Computed values

crystal  space group  method  result
Mn2Mo3O8  P63mc  r2SCAN+U  mean phonon frequency (Mn) 199 cm-1; mean phonon frequency (Mo) 275 cm-1; mean phonon frequency (O) 465 cm-1
SrZnB2O5  C2  r2SCAN  mean phonon frequency (Sr) 127 cm-1; mean phonon frequency (Zn) 184 cm-1; mean phonon frequency (B) 904 cm-1; mean phonon frequency (O) 502 cm-1
ZnIn2Se2S2  C2  r2SCAN+rVV10  mean phonon frequency (Zn) 144 cm-1; mean phonon frequency (In) 126 cm-1; mean phonon frequency (Se) 151 cm-1; mean phonon frequency (S) 248 cm-1
Eu2H3Br  P-3m1, no. 164  r2SCAN  mean phonon frequency (Eu) 87 cm-1; mean phonon frequency (H) 840 cm-1; mean phonon frequency (Br) 97 cm-1
YRu2Si2  I4/mmm  r2SCAN  mean phonon frequency (Y) 126 cm-1; mean phonon frequency (Ru) 196 cm-1; mean phonon frequency (Si) 345 cm-1
BaNi2(PO4)2  R-3  r2SCAN+U  mean phonon frequency (Ba) 86 cm-1; mean phonon frequency (Ni) 228 cm-1; mean phonon frequency (P) 639 cm-1; mean phonon frequency (O) 513 cm-1
Ca2Co3O8  P-1, no. 2  r2SCAN+U  mean phonon frequency (Ca) 234 cm-1; mean phonon frequency (Co) 351 cm-1; mean phonon frequency (O) 477 cm-1
Mg6Cu16Si7  Fm-3m, no. 225  r2SCAN  mean phonon frequency (Mg) 212 cm-1; mean phonon frequency (Cu) 154 cm-1; mean phonon frequency (Si) 289 cm-1
NiScF5  C2/c, no. 15  r2SCAN+U  mean phonon frequency (Ni) 244 cm-1; mean phonon frequency (Sc) 295 cm-1; mean phonon frequency (F) 294 cm-1
monoclinic Ga2S3  -  r2SCAN  mean phonon frequency (Ga) 180 cm-1; mean phonon frequency (S) 263 cm-1
Mg4CdS5  P3m1, no. 156  r2SCAN  mean phonon frequency (Mg) 257 cm-1; mean phonon frequency (Cd) 101 cm-1; mean phonon frequency (S) 238 cm-1
Sn5Se4  P21/c, no. 14  r2SCAN+rVV10  mean phonon frequency (Sn) 94 cm-1; mean phonon frequency (Se) 123 cm-1